Simulation summary

[r2SCAN] MgTi4N5 (space group I4/m, tetragonal): minimum anti-site pair energy = 0.13 eV
[r2SCAN] Ba2Mg6Sn3 (space group P-62m): minimum anti-site pair energy = 0.82 eV
[r2SCAN] Co2Ga (space group Pnma, orthorhombic): minimum anti-site pair energy = 0.60 eV
[r2SCAN] wurtzite-stannite Cu2ZnGeS4: minimum anti-site pair energy = 0.19 eV
[r2SCAN] ZnBe3Te4 (space group I-42m, tetragonal), elements: metals: minimum anti-site pair energy = 0.01 eV
[r2SCAN] Ca4SiP4 (space group P-43n) (remark: another defect is cheaper): minimum anti-site pair energy = 4.72 eV
[HSE06] MgHg2Se3 (space group Imm2, orthorhombic): minimum anti-site pair energy = -0.01 eV
[r2SCANh] spinel CoGa2O4, elements: metals: minimum anti-site pair energy = 0.34 eV
[r2SCAN] Ti5Al2C3 MAX phase: minimum anti-site pair energy = 3.06 eV
[r2SCAN] LuMn2Si2 (space group I4/mmm): minimum anti-site pair energy = 2.54 eV
[r2SCAN] Hf2AgN (space group Cmcm, orthorhombic): minimum anti-site pair energy = 3.54 eV
[r2SCAN] KBaMg2Si2 (space group P4mm, tetragonal), elements: metals: minimum anti-site pair energy = -0.02 eV
[r2SCAN] ZrSbSe (space group Pnma), elements: metals: minimum anti-site pair energy = 2.55 eV
[r2SCAN+rVV10] Sr3Ni4As4 (space group Immm, orthorhombic): minimum anti-site pair energy = 1.29 eV
[r2SCAN+rVV10] PbIn2S4 (space group Pnma): minimum anti-site pair energy = 1.83 eV
[r2SCAN] MoNiSi (space group Pnma, orthorhombic): minimum anti-site pair energy = 1.76 eV
[r2SCAN] Hf3CdN (space group Pm-3m, cubic): minimum anti-site pair energy = 1.52 eV
[r2SCAN] BaAgP (space group P6_3/mmc, hexagonal): minimum anti-site pair energy = 4.08 eV
[r2SCAN] FeCo14Ga (space group Cmmm, orthorhombic): minimum anti-site pair energy = -0.08 eV
[r2SCAN+rVV10] Ag2InGaTe2Se2 (space group C2, monoclinic): minimum anti-site pair energy = 0.03 eV
[r2SCAN] half-Heusler MgNiBi (remark: another defect is cheaper): minimum anti-site pair energy = 1.85 eV
[r2SCAN] Fe2Co3Ga (space group P-3m1, trigonal): minimum anti-site pair energy = 0.07 eV
[r2SCAN] AgAl2 (space group Fm-3m): minimum anti-site pair energy = 0.76 eV
[r2SCAN] RbBaMn4As4 (space group P4/mmm): minimum anti-site pair energy = -0.11 eV
[HSE06] Li5TiP3 (space group P2_1/c, monoclinic), elements: metals: minimum anti-site pair energy = 0.28 eV
[r2SCAN] half-Heusler ScPtSb (space group F-43m) (remark: another defect is cheaper): minimum anti-site pair energy = 4.89 eV
[r2SCAN] LiMg14AlO16 (space group P4/mmm, tetragonal), elements: metals: minimum anti-site pair energy = 0.38 eV
[r2SCAN] Ca2MgP2 (space group Cmc2_1, orthorhombic), elements: metals: minimum anti-site pair energy = 1.52 eV
[r2SCAN+rVV10] Gd3Pd4Si4 (space group Immm, orthorhombic), elements: metals: minimum anti-site pair energy = 1.13 eV
[r2SCAN] KCu2VS4 (space group Ama2, orthorhombic) (remark: another defect is cheaper): minimum anti-site pair energy = 1.94 eV
[r2SCAN+rVV10] Ag2TeBr6 (space group P2_1/c, monoclinic), elements: metals: minimum anti-site pair energy = 1.25 eV
[r2SCAN] Fe14GaSi (space group P4/mmm, tetragonal): minimum anti-site pair energy = -0.03 eV